Calculated properties

Within ωB97M-V/SMD//B3LYP-D4, the aqueous cleavage of the In-O bond of InCl2(H2O)-OIn(OH)2(H2O) (a cluster model of In2O3) by HCl (3 further explicit waters, etchant at 1 mol/L, its parts already together, a path on which the metal first binds the new group) (remark: this method missed its lab check; includes the metal's uptake of water; the metal may hold too few waters; forms with a further bridge, which can be much lower, were left out) is found to have an electronic energy of the reactant complex relative to the separated reactants of -162.4 kJ/mol, an electronic energy of the first transition state relative to the separated reactants (In-Cl forms) of -152.1 kJ/mol, an electronic energy of the intermediate relative to the separated reactants (with the bond whole and a new group other than water on the metal) of -172.5 kJ/mol, an electronic energy of the second transition state relative to the separated reactants (In-O breaks) of -124.8 kJ/mol and an electronic energy of the product complex relative to the separated reactants of -145.1 kJ/mol.
Within LAK on r2SCAN geometries, an O atom (bonded to 2 In and 1 Ga; 3.34 Å from the defect) at an O vacancy holding one H (charge +1; as H on metal; the missing O was bonded to 3 In and 1 Ga; nearest metals In at 2.1 Å, In at 2.1 Å, Ga at 2.4 Å, In at 2.6 Å and In at 3.6 Å) in a-InGaO (In:Ga = 3:1) (remark: such values missed their lab check; a learned potential made the glass) is found to have a quadrupole coupling C_Q of ¹⁷O of 4.42 MHz.